Calculated properties

Formula  Case  Functional  Mean Bader charge of Mg [e]  Mean Bader charge of Hf [e]  Mean Bader charge of O [e]
HfO2 in the antipolar Pbca phase with Mg substituting on 3.12% of cation sites and O-site vacancies on 1.56% (compensating) plus 1.56% (uncompensated) of O sites  stress-free, one quasi-random Hf31MgO62 cell  r2SCAN+rVV10  1.77  2.69  -1.37